Simulation summary

Measurements on unstrained CdO (rock-salt, Fm-3m) find a density of 8.2 g/cm³.
Task: estimate the DFT (PBE) result for rocksalt cadmium oxide (uniaxial strain ε = +0.8% along [110]).
Answer: density 7.777 g cm⁻³, average nearest-neighbour interatomic distance 2.384 Å, minimum first-shell coordination distance d$_{min}$ of O 2.384 Å, maximum first-shell O–neighbour separation r$_{max}$ 2.398 Å and average lateral strain -0.271 %

Q: What does DFT (PBE) give for Cd$_4$MgBaSb$_4$ [P2/m, no. 10]?
A: The density is 5.990 g cm⁻³, the average nearest-neighbour interatomic distance is 2.980 Å, the a is 7.881 Å, the length of lattice vector b is 4.766 Å, the unit-cell parameter c is 8.108 Å and the lattice angle β of the conventional cell is 90.94 degrees.